Calculated properties

The reaction HF(g) → HF(surface, split or whole) on β-Si3N4(0001) with 1.3 HF/nm² adsorbed on a surface initially bearing 6.0 F/nm² and 6.0 NH/nm² (periodic surface cell, 1.50 nm² in area) was studied in r²SCAN+rVV10 (remark: not checked against measurements; a rebuilt layer, which a real surface needn't reach), where its mean reaction energy (from zero up to this coverage) equals -0.95 eV and its mean reaction energy (from 0.7 per nm² up to this coverage) equals -1.52 eV.
The reaction OH(surface) + HCl(g) → Cl(surface) + H2O(g) on hydroxylated m-HfO2(-111) [2.3 terminal + 2.3 bridging OH nm⁻², 0.8 OH nm⁻² → Cl] (periodic surface cell, 1.31 nm² in area) was studied in RPBE//r²SCAN+rVV10 (remark: not checked against measurements), where its mean reaction energy (from zero up to this coverage) equals -0.24 eV.
Within rev-vdW-DF2//r²SCAN+rVV10, the reaction HF(g) → HF(surface, split or whole) on Si0.5Ge0.5(100)-(2×1), with one H on each dimer atom, after adsorbing 4.9 HF per nm² (1.23 nm² cell) (remark: r2SCAN+rVV10 missed its lab check on metals; a rebuilt layer, which a real surface needn't reach; one random arrangement of the alloy) is found to have a mean reaction energy (from zero up to this coverage) of -1.13 eV and a mean reaction energy (from 3.3 per nm² up to this coverage) of -1.03 eV.
The reaction HBr(g) → HBr(surface, split or whole) on HBr/SiO2(0001) (α-quartz, 7.0 molecules nm⁻² adsorbed on the clean siloxane-bridged surface) (periodic surface cell, 1.44 nm² in area) was studied in rev-vdW-DF2//r²SCAN+rVV10 (remark: not checked against measurements; a rebuilt layer, which a real surface needn't reach), where its mean reaction energy (from zero up to this coverage) equals -0.47 eV and its mean reaction energy (from 4.9 per nm² up to this coverage) equals 0.07 eV.
Within r²SCAN+rVV10, the reaction HCl(g) → HCl(surface, split or whole) on HCl/In2O3(111) (bixbyite phase, coverage 1.7 nm⁻², clean starting surface) (periodic surface cell, 1.78 nm² in area) (remark: not checked against measurements) is found to have a mean reaction energy (from zero up to this coverage) of -2.67 eV and a mean reaction energy (from 0.6 per nm² up to this coverage) of -2.60 eV.
The reaction 1/2 S2(g) → S(surface) on initially bare Cu(111), after adsorbing 4.6 S per nm² (0.66 nm² cell) was studied in rev-vdW-DF2//r²SCAN+rVV10 (remark: r2SCAN+rVV10 missed its lab check), where its mean reaction energy (from zero up to this coverage) equals -1.98 eV and its mean reaction energy (from 1.5 per nm² up to this coverage) equals -1.98 eV.
Within r²SCAN+rVV10, the reaction Br(g) → Br(surface) on Br/Au(100) with 0.7 Br atoms nm⁻² adsorbed on the originally clean surface (periodic surface cell, 1.34 nm² in area) (remark: this method missed its lab check) is found to have a mean reaction energy (from zero up to this coverage) of -2.71 eV.
The reaction 1/2 H2(g) → H(surface) on clean p(2×2)-reconstructed Ge(100) surface with asymmetric (buckled) dimers after uptake of 12.5 H atoms/nm² (periodic surface cell, 1.28 nm² in area) was studied in r²SCAN+rVV10 (remark: this method missed its lab check on metals; a rebuilt layer, which a real surface needn't reach), where its mean reaction energy (from zero up to this coverage) equals -0.29 eV and its mean reaction energy (from 9.4 per nm² up to this coverage) equals 0.15 eV.